crystal, space group, theory, result
InYBa3S6, R-3c, r²SCAN+rVV10, shortest In–S bond length 2.63 Å; shortest Y–S bond length 2.76 Å; shortest Ba–S bond length 3.16 Å
GeO2, Ama2, DFT (r2SCAN), shortest Ge–O bond length 1.74 Å